Simulation summary

Calculations on a C atom (in C2H5Al; bonded to 3 H and Al) of the adsorbed product of the step O-AlMe2* + H → O-AlMe(CH2)* + H2 (earlier: AlMe3 monomer binds at O-H and loses Me as CH4) on α-cristobalite SiO2(101) with 4.9 Q³ silanols/nm² (coverage 0.61 × 10¹⁴ cm⁻²) with HSE06 ΔSCF on r2SCAN+rVV10 geometries (remark: its lab check passed, but had no case like this; the product may have lower forms) yield a C 1s BE (vs. E_vac of the adsorbate-free surface, one-point calibration to experiment) of 289.21 eV.